- HZO in Pc, #7, Br(i) diffusion, an ordered alloy, path: the lowest for long-range travel along one line, charge +1: HSE06 (remark: not checked against measurements) migration energy 1.25 eV
- θ-tantalum nitride, B(i) diffusion, path: the lowest for long-range travel within one plane: PBEsol (remark: not checked against measurements) migration energy 0.36 eV
- tungsten in Im-3m, #229, vacancy-mediated migration of Si, substituting for W, as a complex with a vacant W site: optB86b-vdW on r2SCAN geometries (remark: not checked against measurements) migration barrier in all three dimensions 1.82 eV, highest saddle-point energy for solute jumps, relative to the most stable solute–vacancy pair 0.23 eV, solute–vacancy binding energy (positive = attractive) 0.28 eV
- cubic indium phosphide in F-43m, #216, Cu(i) diffusion, path: the lowest for long-range travel, charge +1: DD-r2SCAN migration energy 0.74 eV
- dinickel silicide in Pnma, #62, Si(i): RPBE (remark: the same calculation in r2SCAN missed its lab check on diffusion in compounds; its lowest form is Si on Ni's site plus Ni interstitial) migration energy along a 0.80 eV, activation energy for diffusion along a (formation + migration), stoichiometric crystal at 300 °C 4.63 eV, activation energy for a-axis migration, measured from the lowest-lying metastable configuration on the path 0.37 eV, activation energy for migration along [010] 0.69 eV, b-axis diffusion activation energy, E_f + Em, stoichiometric crystal at 300 °C 4.52 eV, saddle-point energy relative to the unreconstructed defect, along b 0.26 eV
- isolated surface vacancy on fcc-Rh(311), bigger slab supercell, 165 atomic sites, without reconstruction: PBEsol (remark: the same calculation in r2SCAN missed its lab check on pure metals' adatoms) migration energy along [0-11] 1.19 eV, hopping barrier across [0-11] 1.63 eV
- vanadium nitride in P-6m2, #187, vacancy-mediated migration of Cu, substituting for N, as a complex with a vacant N site: r2SCAN (remark: not checked against measurements; an upper bound; activation energies built on it missed their lab check) migration energy in the (001) plane 2.94 eV, upper bound on the 3D migration barrier 4.28 eV, highest saddle-point energy for solute jumps, relative to the most stable solute–vacancy pair 0.10 eV
- TiSi2 in Fddd, W migration by the interstitial mechanism, axes a < b < c: optB86b-vdW on r2SCAN geometries (remark: not checked against measurements) migration barrier in all three dimensions 1.26 eV, dissolution energy of W at the rate-limiting saddle point (reference: bulk tungsten) 4.39 eV, relative energy of the true interstitial configuration, referenced to the most stable configuration with the atom on a host site 0.31 eV, interstitial migration energy Em along a path that never takes a substitutional site 0.96 eV
- diffusion of the Ru self-interstitial along the Σ7 (321)[-111] symmetric tilt grain boundary in CsCl-type RuAl: PBEsol (remark: not checked against measurements; may depend on the cell's width) migration energy along [1-45] 1.66 eV, lowest-direction migration energy relative to bulk 0.34 eV, migration barrier in the easiest direction minus the bulk's, plus the segregation energy -3.30 eV
- CuAu-I ordered InGaAs2 in P-4m2, #115, Zr(i) diffusion, an ordered alloy, path: the lowest for long-range travel within one plane, charge +2: r2SCAN (remark: not checked against measurements) migration energy 1.08 eV, volume of migration, defined as +∂Em/∂p -7.9 Å³, strain derivative of the migration barrier for biaxial strain in the (001) plane (tensile positive) 51 meV/%, lowest slope of migration energy versus tensile strain among orientations, uniaxial stress along [100] (tetragonal axes) 18 meV/%, (∂Em/∂ε)_max over orientations, uniaxial stress along [100] in the tetragonal setting, tension positive 32 meV/%
- W2C in P-31m, Cu migration by the vacancy mechanism, on W's site, paired with a vacancy of W: r2SCAN (remark: not checked against measurements; activation energies built on it missed their lab check) migration energy along [001] 2.79 eV, upper bound on the 3D migration barrier 3.02 eV, highest saddle-point energy for solute jumps, relative to the most stable solute–vacancy pair 2.47 eV
- corundum (alumina), diffusion of the Zn(Al)-V(Al) complex, path: the lowest for long-range travel along one line, charge -4: r2SCAN (remark: the pair may not be bound; not checked against measurements) migration energy 2.36 eV
- Rh adatom on the Al-terminated (111) surface of CsCl-type RhAl, unreconstructed, termination with the lowest surface energy: PBEsol (remark: the same calculation in r2SCAN missed its lab check on pure metals' adatoms; this ideal face wouldn't be stable in equilibrium) migration energy 2.24 eV, sum of formation and migration energies for diffusion, stoichiometric composition at 300 °C 2.56 eV
- molybdenum disilicide in I4/mmm, #139, vacancy-mediated migration of Cu, substituting for Si, as a complex with a vacant Si site: PBEsol on r2SCAN geometries (remark: not checked against measurements; a lower, disordered structure isn't counted; activation energies built on it missed their lab check) migration energy in the (001) plane 0.37 eV, upper bound on the 3D migration barrier 1.81 eV, highest saddle-point energy for solute jumps, relative to the most stable solute–vacancy pair 0.37 eV
- cubic gallium arsenide, diffusion of the Sn(Ga)-V(Ga) complex, path: the lowest for long-range travel, charge -2: PBEsol migration energy 1.91 eV
- NiSi in Pnma, Ag migration by the vacancy mechanism, on Ni's site, paired with a vacancy of Ni, axes b < a < c: PBEsol on r2SCAN geometries (remark: not checked against measurements; an upper bound; activation energies built on it missed their lab check) migration energy along [010] 2.63 eV, upper bound on the 3D migration barrier 2.67 eV, highest saddle-point energy for solute jumps, relative to the most stable solute–vacancy pair 1.22 eV